Formula, Symmetry, System, Method, Remark, Result
Ag₃Sn, "Pmmn, No. 59", "D0ₐ-type (b < c < a), uniaxial tensile stress along [001]", DFT-r2SCAN, past the first instability in r2SCAN, strain energy (at 17.5% tensile strain) 64.3 meV/atom; strain energy (at 20% tensile strain) 77.2 meV/atom; strain energy (at 22.5% tensile strain) 90.0 meV/atom; strain energy (at 25% tensile strain) 102.6 meV/atom; strain energy (at 27.5% tensile strain) 114.7 meV/atom
elemental ruthenium, "Fm-3m, No. 225", "uniaxial strain ε_zz, z ⊥ (100), ε_xx = ε_yy = ε_xy = 0", DFT-r2SCAN, "run without spin, though a magnetic state lies lower at the highest stress; past the first instability in r2SCAN", strain energy (at 27% tensile strain) 910.3 meV/atom; strain energy (at 30% tensile strain) 1053.4 meV/atom; strain energy (at 33% tensile strain) 1193.1 meV/atom